Task: estimate the r²SCAN result for an O atom (bonded to 2 In and 1 Ga; 3.12 Å from the defect) at an O vacancy holding one H (charge -1; as H on metal; the missing O was bonded to 1 Ga and 2 Zn; nearest metals Ga at 1.8 Å, Zn at 2.0 Å, Zn at 2.7 Å, Ga at 3.0 Å and Ga at 3.3 Å) in amorphous InGaZnO4 quenched at 3 K/ps (remark: such values missed their lab check; a learned potential made the glass; metals trap two of the electrons, and in HSE06 such forms are almost never as stable as charge +1; includes a lasting rearrangement of the glass).
Answer: ¹⁷O quadrupolar coupling constant C_Q 4.44 MHz and asymmetry parameter η of the electric field gradient tensor 0.09